First-principles data

Formula, Theory, Remark, "Vacancy-mediated migration barrier of substitutional W on Mo sites along [1-10], as an W–vacancy pair [eV]", "Vacancy-mediated migration barrier of substitutional W on Mo sites along [11-4], as an W–vacancy pair [eV]", W interstitial(cy) migration barrier along [1-10] [eV], W interstitial(cy) migration barrier along [11-4] [eV]
W diffusion along a Σ9 symmetric tilt grain boundary in bcc Mo with (221) boundary plane and [1-10] tilt axis, DFT (r2SCAN), this method missed its lab check, 1.69, 2.25, 1.05, 2.63